Formula  Case  Functional  Remark  Result
gaseous Al(CH3CH(CH2)CH3)2Br  10 Pa in 100 Pa N2  unimolecular rate theory on r2SCAN-D4//PBE0-D3(BJ)  the same calculation in ωB97M-V missed its lab check on main-group rates  log10 of the total unimolecular decomposition rate constant in s⁻¹ at 100 °C, one-step channels -0.5; log10 of the total unimolecular decomposition rate constant in s⁻¹ at 200 °C, one-step channels 2.4; log10 of the total unimolecular decomposition rate constant in s⁻¹ at 300 °C, one-step channels 4.2; log10 of the total unimolecular decomposition rate constant in s⁻¹ at 400 °C, one-step channels 5.6; T_dec (total one-step unimolecular decomposition rate = 0.01 s⁻¹) 60 °C
gaseous Al(N(CH3)2)(C2H5)2  10 Pa in 100 Pa N2  unimolecular rate theory on ωB97M(2)//PBE0-D3(BJ)  the same calculation in ωB97M-V missed its lab check on main-group rates  log10 of the total unimolecular decomposition rate constant in s⁻¹ at 100 °C, one-step channels -10.3; log10 of the total unimolecular decomposition rate constant in s⁻¹ at 200 °C, one-step channels -5.3; log10 of the total unimolecular decomposition rate constant in s⁻¹ at 300 °C, one-step channels -2.1; log10 of the total unimolecular decomposition rate constant in s⁻¹ at 400 °C, one-step channels 0.2; T_dec (total one-step unimolecular decomposition rate = 0.01 s⁻¹) 305 °C
gaseous Al(CH3O)I2  10 Pa in 100 Pa of N2  unimolecular rate theory on PBE0-D3(BJ)  the same calculation in ωB97M-V missed its lab check on main-group rates  log10 of the total unimolecular decomposition rate constant in s⁻¹ at 100 °C, one-step channels -13.4; log10 of the total unimolecular decomposition rate constant in s⁻¹ at 200 °C, one-step channels -7.5; log10 of the total unimolecular decomposition rate constant in s⁻¹ at 300 °C, one-step channels -3.9; log10 of the total unimolecular decomposition rate constant in s⁻¹ at 400 °C, one-step channels -1.4; T_dec (total one-step unimolecular decomposition rate = 0.01 s⁻¹) 370 °C
gaseous Zn(C2H5)I  10 Pa in 100 Pa of N2  unimolecular rate theory on CCSD(T)//PBE0-D3(BJ)  the same calculation in ωB97M-V missed its lab check on main-group rates  log10 of the total unimolecular decomposition rate constant in s⁻¹ at 100 °C, one-step channels -16.2; log10 of the total unimolecular decomposition rate constant in s⁻¹ at 200 °C, one-step channels -10.1; log10 of the total unimolecular decomposition rate constant in s⁻¹ at 300 °C, one-step channels -6.0; log10 of the total unimolecular decomposition rate constant in s⁻¹ at 400 °C, one-step channels -3.1; T_dec (total one-step unimolecular decomposition rate = 0.01 s⁻¹) 450 °C
gaseous Al(N(CH3)2)2(Me-amd)  10 Pa in 100 Pa of N2, Me-amd: N,N'-dimethylacetamidinate  unimolecular rate theory on r2SCAN-D4//PBE0-D3(BJ)  the same calculation in ωB97M-V missed its lab check on main-group rates  log10 of the total unimolecular decomposition rate constant in s⁻¹ at 100 °C, one-step channels -14.0; log10 of the total unimolecular decomposition rate constant in s⁻¹ at 200 °C, one-step channels -7.2; log10 of the total unimolecular decomposition rate constant in s⁻¹ at 300 °C, one-step channels -3.3; log10 of the total unimolecular decomposition rate constant in s⁻¹ at 400 °C, one-step channels -1.0; T_dec (total one-step unimolecular decomposition rate = 0.01 s⁻¹) 355 °C
gaseous AlHBr2  10 Pa in 100 Pa N2  unimolecular rate theory on CCSD(T)//PBE0-D3(BJ)  the same calculation in ωB97M-V missed its lab check on main-group rates  log10 of the total unimolecular decomposition rate constant in s⁻¹ at 100 °C, one-step channels -25.5; log10 of the total unimolecular decomposition rate constant in s⁻¹ at 200 °C, one-step channels -17.7; log10 of the total unimolecular decomposition rate constant in s⁻¹ at 300 °C, one-step channels -12.6; log10 of the total unimolecular decomposition rate constant in s⁻¹ at 400 °C, one-step channels -9.1; T_dec (total one-step unimolecular decomposition rate = 0.01 s⁻¹) 790 °C
gaseous Al(N(CH3)2)2Cp  10 Pa in 100 Pa of N2  unimolecular rate theory on PBE0-D3(BJ)  the same calculation in ωB97M-V missed its lab check on main-group rates  log10 of the total unimolecular decomposition rate constant in s⁻¹ at 100 °C, one-step channels -11.1; log10 of the total unimolecular decomposition rate constant in s⁻¹ at 200 °C, one-step channels -6.0; log10 of the total unimolecular decomposition rate constant in s⁻¹ at 300 °C, one-step channels -2.6; log10 of the total unimolecular decomposition rate constant in s⁻¹ at 400 °C, one-step channels -0.2; T_dec (total one-step unimolecular decomposition rate = 0.01 s⁻¹) 325 °C
gaseous BHF2  10 Pa in 100 Pa of N2  unimolecular rate theory on r2SCAN-D4//PBE0-D3(BJ)  the same calculation in ωB97M-V missed its lab check on main-group rates  log10 of the total unimolecular decomposition rate constant in s⁻¹ at 100 °C, one-step channels -45.6; log10 of the total unimolecular decomposition rate constant in s⁻¹ at 200 °C, one-step channels -33.5; log10 of the total unimolecular decomposition rate constant in s⁻¹ at 300 °C, one-step channels -25.6; log10 of the total unimolecular decomposition rate constant in s⁻¹ at 400 °C, one-step channels -20.1
gaseous CH3CH(CH3)OH  10 Pa in 100 Pa N2  unimolecular rate theory on ωB97M-V//PBE0-D3(BJ)  this method missed its lab check on main-group rates  log10 of the total unimolecular decomposition rate constant in s⁻¹ at 100 °C, one-step channels -24.1; log10 of the total unimolecular decomposition rate constant in s⁻¹ at 200 °C, one-step channels -16.1; log10 of the total unimolecular decomposition rate constant in s⁻¹ at 300 °C, one-step channels -10.9; log10 of the total unimolecular decomposition rate constant in s⁻¹ at 400 °C, one-step channels -7.3; T_dec (total one-step unimolecular decomposition rate = 0.01 s⁻¹) 610 °C
gaseous Ta(CH3)3Cl2  10 Pa in 100 Pa of N2  unimolecular rate theory on ωB97M(2)//PBE0-D3(BJ)  the same calculation in ωB97M-V missed its lab check on main-group rates; faster routes may be missing  log10 of the total unimolecular decomposition rate constant in s⁻¹ at 100 °C, one-step channels -8.8; log10 of the total unimolecular decomposition rate constant in s⁻¹ at 200 °C, one-step channels -4.0; log10 of the total unimolecular decomposition rate constant in s⁻¹ at 300 °C, one-step channels -0.9; log10 of the total unimolecular decomposition rate constant in s⁻¹ at 400 °C, one-step channels 1.4; T_dec (total one-step unimolecular decomposition rate = 0.01 s⁻¹) 260 °C
gaseous Ti(N(CH3)2)3Cp  10 Pa in 100 Pa N2  unimolecular rate theory on PBE0-D3(BJ)  the same calculation in ωB97M-V missed its lab check on main-group rates  log10 of the total unimolecular decomposition rate constant in s⁻¹ at 100 °C, one-step channels -3.5; log10 of the total unimolecular decomposition rate constant in s⁻¹ at 200 °C, one-step channels -0.1; log10 of the total unimolecular decomposition rate constant in s⁻¹ at 300 °C, one-step channels 2.1; log10 of the total unimolecular decomposition rate constant in s⁻¹ at 400 °C, one-step channels 3.7; T_dec (total one-step unimolecular decomposition rate = 0.01 s⁻¹) 140 °C
gaseous Si(CH3)3(OH)  10 Pa in 100 Pa N2  unimolecular rate theory on ωB97M-V//PBE0-D3(BJ)  this method missed its lab check on main-group rates; faster routes may be missing  log10 of the total unimolecular decomposition rate constant in s⁻¹ at 100 °C, one-step channels -23.8; log10 of the total unimolecular decomposition rate constant in s⁻¹ at 200 °C, one-step channels -16.0; log10 of the total unimolecular decomposition rate constant in s⁻¹ at 300 °C, one-step channels -11.0; log10 of the total unimolecular decomposition rate constant in s⁻¹ at 400 °C, one-step channels -7.4; T_dec (total one-step unimolecular decomposition rate = 0.01 s⁻¹) 645 °C
gaseous CH3F  10 Pa in 100 Pa of N2  unimolecular rate theory on PBE0-D3(BJ)  the same calculation in ωB97M-V missed its lab check on main-group rates  log10 of the total unimolecular decomposition rate constant in s⁻¹ at 100 °C, one-step channels -43.2; log10 of the total unimolecular decomposition rate constant in s⁻¹ at 200 °C, one-step channels -31.3; log10 of the total unimolecular decomposition rate constant in s⁻¹ at 300 °C, one-step channels -23.6; log10 of the total unimolecular decomposition rate constant in s⁻¹ at 400 °C, one-step channels -18.2
gaseous AlHCl2  10 Pa in 100 Pa N2  unimolecular rate theory on ωB97M-V//PBE0-D3(BJ)  this method missed its lab check on main-group rates  log10 of the total unimolecular decomposition rate constant in s⁻¹ at 100 °C, one-step channels -28.0; log10 of the total unimolecular decomposition rate constant in s⁻¹ at 200 °C, one-step channels -19.6; log10 of the total unimolecular decomposition rate constant in s⁻¹ at 300 °C, one-step channels -14.2; log10 of the total unimolecular decomposition rate constant in s⁻¹ at 400 °C, one-step channels -10.5
gaseous Si2Cl6  10 Pa in 100 Pa of N2  unimolecular rate theory on CCSD(T)//PBE0-D3(BJ)  the same calculation in ωB97M-V missed its lab check on main-group rates  log10 of the total unimolecular decomposition rate constant in s⁻¹ at 100 °C, one-step channels -14.8; log10 of the total unimolecular decomposition rate constant in s⁻¹ at 200 °C, one-step channels -8.7; log10 of the total unimolecular decomposition rate constant in s⁻¹ at 300 °C, one-step channels -4.8; log10 of the total unimolecular decomposition rate constant in s⁻¹ at 400 °C, one-step channels -2.1; T_dec (total one-step unimolecular decomposition rate = 0.01 s⁻¹) 405 °C
gaseous Al(CH3CH(CH2)CH3)Cl2  10 Pa in 100 Pa N2  unimolecular rate theory on r2SCAN-D4//PBE0-D3(BJ)  the same calculation in ωB97M-V missed its lab check on main-group rates  log10 of the total unimolecular decomposition rate constant in s⁻¹ at 100 °C, one-step channels -2.3; log10 of the total unimolecular decomposition rate constant in s⁻¹ at 200 °C, one-step channels 0.8; log10 of the total unimolecular decomposition rate constant in s⁻¹ at 300 °C, one-step channels 2.9; log10 of the total unimolecular decomposition rate constant in s⁻¹ at 400 °C, one-step channels 4.3; T_dec (total one-step unimolecular decomposition rate = 0.01 s⁻¹) 110 °C
gaseous Al(CH3CH(CH3)O)(N(CH3)2)2  10 Pa in 100 Pa of N2  unimolecular rate theory on CCSD(T)//PBE0-D3(BJ)  the same calculation in ωB97M-V missed its lab check on main-group rates  log10 of the total unimolecular decomposition rate constant in s⁻¹ at 100 °C, one-step channels -9.6; log10 of the total unimolecular decomposition rate constant in s⁻¹ at 200 °C, one-step channels -4.8; log10 of the total unimolecular decomposition rate constant in s⁻¹ at 300 °C, one-step channels -1.5; log10 of the total unimolecular decomposition rate constant in s⁻¹ at 400 °C, one-step channels 0.7; T_dec (total one-step unimolecular decomposition rate = 0.01 s⁻¹) 285 °C
gaseous AlHF2  10 Pa in 100 Pa of N2  unimolecular rate theory on PBE0-D3(BJ)  the same calculation in ωB97M-V missed its lab check on main-group rates  log10 of the total unimolecular decomposition rate constant in s⁻¹ at 100 °C, one-step channels -29.2; log10 of the total unimolecular decomposition rate constant in s⁻¹ at 200 °C, one-step channels -20.5; log10 of the total unimolecular decomposition rate constant in s⁻¹ at 300 °C, one-step channels -15.0; log10 of the total unimolecular decomposition rate constant in s⁻¹ at 400 °C, one-step channels -11.1
gaseous Al(N(CH3)2)2(CH3O)  10 Pa in 100 Pa N2  unimolecular rate theory on PBE0-D3(BJ)  the same calculation in ωB97M-V missed its lab check on main-group rates  log10 of the total unimolecular decomposition rate constant in s⁻¹ at 100 °C, one-step channels -11.1; log10 of the total unimolecular decomposition rate constant in s⁻¹ at 200 °C, one-step channels -6.0; log10 of the total unimolecular decomposition rate constant in s⁻¹ at 300 °C, one-step channels -2.7; log10 of the total unimolecular decomposition rate constant in s⁻¹ at 400 °C, one-step channels -0.4; T_dec (total one-step unimolecular decomposition rate = 0.01 s⁻¹) 325 °C
gaseous Hf(N(CH3)2)4  10 Pa in 100 Pa N2  unimolecular rate theory on PBE0-D3(BJ)  the same calculation in ωB97M-V missed its lab check on main-group rates  log10 of the total unimolecular decomposition rate constant in s⁻¹ at 100 °C, one-step channels -13.3; log10 of the total unimolecular decomposition rate constant in s⁻¹ at 200 °C, one-step channels -7.7; log10 of the total unimolecular decomposition rate constant in s⁻¹ at 300 °C, one-step channels -3.5; log10 of the total unimolecular decomposition rate constant in s⁻¹ at 400 °C, one-step channels -0.2; T_dec (total one-step unimolecular decomposition rate = 0.01 s⁻¹) 340 °C
gaseous Al(CH2CHCH2)(N(CH3)2)2  10 Pa in 100 Pa N2  unimolecular rate theory on CCSD(T)//PBE0-D3(BJ)  the same calculation in ωB97M-V missed its lab check on main-group rates  log10 of the total unimolecular decomposition rate constant in s⁻¹ at 100 °C, one-step channels -9.7; log10 of the total unimolecular decomposition rate constant in s⁻¹ at 200 °C, one-step channels -5.0; log10 of the total unimolecular decomposition rate constant in s⁻¹ at 300 °C, one-step channels -1.8; log10 of the total unimolecular decomposition rate constant in s⁻¹ at 400 °C, one-step channels 0.4; T_dec (total one-step unimolecular decomposition rate = 0.01 s⁻¹) 295 °C
gaseous HCOOH  10 Pa in 100 Pa of N2  unimolecular rate theory on ωB97M-V//PBE0-D3(BJ)  this method missed its lab check on main-group rates  log10 of the total unimolecular decomposition rate constant in s⁻¹ at 100 °C, one-step channels -26.7; log10 of the total unimolecular decomposition rate constant in s⁻¹ at 200 °C, one-step channels -18.4; log10 of the total unimolecular decomposition rate constant in s⁻¹ at 300 °C, one-step channels -13.1; log10 of the total unimolecular decomposition rate constant in s⁻¹ at 400 °C, one-step channels -9.4; T_dec (total one-step unimolecular decomposition rate = 0.01 s⁻¹) 765 °C
gaseous Al(CH3CH(CH2)CH3)2(dmap)  10 Pa in 100 Pa of N2, dmap: 1-dimethylamino-2-propoxide  unimolecular rate theory on CCSD(T)//PBE0-D3(BJ)  the same calculation in ωB97M-V missed its lab check on main-group rates  log10 of the total unimolecular decomposition rate constant in s⁻¹ at 100 °C, one-step channels -12.4; log10 of the total unimolecular decomposition rate constant in s⁻¹ at 200 °C, one-step channels -7.0; log10 of the total unimolecular decomposition rate constant in s⁻¹ at 300 °C, one-step channels -3.5; log10 of the total unimolecular decomposition rate constant in s⁻¹ at 400 °C, one-step channels -1.0; T_dec (total one-step unimolecular decomposition rate = 0.01 s⁻¹) 355 °C
gaseous Mo((CH3)3CN)2(N(CH3)2)2  10 Pa in 100 Pa N2  unimolecular rate theory on ωB97M(2)//PBE0-D3(BJ)  the same calculation in ωB97M-V missed its lab check on main-group rates  log10 of the total unimolecular decomposition rate constant in s⁻¹ at 100 °C, one-step channels -11.4; log10 of the total unimolecular decomposition rate constant in s⁻¹ at 200 °C, one-step channels -6.3; log10 of the total unimolecular decomposition rate constant in s⁻¹ at 300 °C, one-step channels -3.0; log10 of the total unimolecular decomposition rate constant in s⁻¹ at 400 °C, one-step channels -0.6; T_dec (total one-step unimolecular decomposition rate = 0.01 s⁻¹) 335 °C
gaseous Al(CH3CH(CH2)CH3)2(N(CH3)2)  10 Pa in 100 Pa N2  unimolecular rate theory on CCSD(T)//PBE0-D3(BJ)  the same calculation in ωB97M-V missed its lab check on main-group rates  log10 of the total unimolecular decomposition rate constant in s⁻¹ at 100 °C, one-step channels -7.0; log10 of the total unimolecular decomposition rate constant in s⁻¹ at 200 °C, one-step channels -2.7; log10 of the total unimolecular decomposition rate constant in s⁻¹ at 300 °C, one-step channels 0.1; log10 of the total unimolecular decomposition rate constant in s⁻¹ at 400 °C, one-step channels 2.1; T_dec (total one-step unimolecular decomposition rate = 0.01 s⁻¹) 220 °C